Simulation summary

non-crystalline SiO2 with 4.1 surface OH groups per square nanometer, reaction [C2H2N3]* + Mo(CO)6 → [C2H2N3]Mo(CO)5* + CO at a full inhibitor layer of 1,2,4-triazole (bound by triazole + OH* → C2H2N3* + H2O; 3.4 per nm²), 10 Pa gas pressure, 1.45 nm² cell / transition-state theory on ωB97M-V//r2SCAN+rVV10 (remark: not checked against measurements; an unconfirmed saddle; one patch of a glass that a learned potential made; the slab has a lower form; with estimated vibrations) / Arrhenius activation energy of the surface reaction starting from the adsorbed state at 250 °C: 1.37 eV / log10 k_fwd (k_fwd in s⁻¹, adsorbed reactant) at 250 °C: -0.2 / log10 of the backward rate constant (s⁻¹) at 250 °C: 4.0 / log10 of the reactive uptake coefficient at 250 °C: -11.5